Simulation summary

formula  symmetry  case  theory  result
ordered Ga<sub>0.75</sub>Al<sub>0.25</sub>  I4/mmm  at 4 GPa  PBE  electronic density of states near the Fermi level (within about 0.2 eV) 0.401 states/eV per atom; Fermi-surface average of v<sub>F</sub> 14.62 10⁵ m/s
Li<sub>2</sub>AuGa  F-43m  -  PBEsol  electronic density of states near the Fermi level (within about 0.2 eV) 0.295 states/eV per atom; Fermi-surface average of v<sub>F</sub> 10.42 10⁵ m/s
TiCo  P-6m2  -  LDA  electronic density of states near the Fermi level (within about 0.2 eV) 1.309 states/eV per atom; Fermi-surface average of v<sub>F</sub> 2.279 10⁵ m/s
ordered Ta<sub>0.5</sub>Nb<sub>0.5</sub>N  Pmm2  at 5 GPa  revPBE  electronic density of states near the Fermi level (within about 0.2 eV) 0.056 states/eV per atom
ZrTa2NbN4  Cmmm  at 3 GPa  PBE  electronic density of states near the Fermi level (within about 0.2 eV) 0.386 states/eV per atom
CoZnTe<sub>2</sub>  R3m  -  PBE  electronic density of states near the Fermi level (within about 0.2 eV) 0.605 states/eV per atom; Fermi-surface average of v<sub>F</sub> 3.536 10⁵ m/s; DOS spin polarization near E<sub>F</sub> -11.72 %; highest spin magnetic moment among all atomic sites 1.433 Bohr magnetons
ZrTaC<sub>2</sub>  P4/mmm  +1.6% biaxial strain in the (001) plane, other dimensions held  LDA  electronic density of states near the Fermi level (within about 0.2 eV) 0.297 states/eV per atom; Fermi-surface average of v<sub>F</sub> 7.329 10⁵ m/s
MoReS2Te2  P-6m2  -  LDA  electronic density of states near the Fermi level (within about 0.2 eV) 0.422 states/eV per atom